Simulation summary

Mn3Co5Ni2 (P4mm), iron replacing cobalt (site 1 of 5), with 20% iron by r²SCAN (remark: not the ground state) -> average DOS within approximately ±0.4 eV of the Fermi level 0.668 states/eV per atom, largest local magnetic moment (spin contribution) 3.511 Bohr magnetons
YHfGe (P4/nmm), titanium replacing hafnium, 1 out of 8 by AM05 -> average DOS within approximately ±0.4 eV of the Fermi level 0.840 states/eV per atom
LaRhSn5 (P4/mmm), neutral Sn vacancy (12-fold site), 28-atom cell by HISS -> average DOS within approximately ±0.4 eV of the Fermi level 0.365 states/eV per atom
HfNb2V3N6 (P3m1), zirconium replacing niobium (site 2 of 2), 1 out of 8 by HSE06 -> average DOS within approximately ±0.4 eV of the Fermi level 0.228 states/eV per atom
CaY2Au3 (P4/mmm), platinum replacing gold (14-fold site), 1 out of 12 by PBEsol -> average DOS within approximately ±0.4 eV of the Fermi level 0.592 states/eV per atom
SrAuSi (P6_3/mmc), neutral antisite silicon on the gold sublattice, simulation box of 24 atoms by r²SCAN+SOC (remark: doubtful) -> average DOS within approximately ±0.4 eV of the Fermi level 0.402 states/eV per atom
CrPt2Ni (I-4m2) by r²SCAN -> average DOS within approximately ±0.4 eV of the Fermi level 1.029 states/eV per atom, spin polarisation near the Fermi level -17.63 %, largest local magnetic moment (spin contribution) 3.084 Bohr magnetons
ScNi2Cu4 (I4/mmm), lutetium replacing scandium, 1 out of 4 by PBEsol -> average DOS within approximately ±0.4 eV of the Fermi level 0.669 states/eV per atom